Calculated properties

We ran r2SCAN on Ti in place of Si at the coincidence-lattice heterointerface of C54 TiSi2(001) and Ta-terminated WC-type TaN(0001) (substituting for Si 1.3 Å from the interface plane, one antisite atom per 1.38 nm², matched at 7:19 surface cells, rotated by 4.2°, TaN strained by -1.2% and -1.8%, with a the shortest axis and c the longest) (remark: not checked against measurements; an idealized interface, with no sites tried inside the TaN; may depend strongly on the coverage; the host has moments that may be an artifact; the antisite atom relaxes over 1 Å off that site) and found that its segregation energy from a substitutional site in bulk TiSi2 (negative if bound) is -1.00 eV.
When W substituting for Si at the (131) twin boundary in C54 TiSi2 (one solute atom per 0.73 nm², with a the shortest axis and c the longest) is calculated with RPBE (remark: not checked against measurements), the segregation energy from a substitutional site in bulk TiSi2 (negative if bound) (most stable site) is -0.82 eV.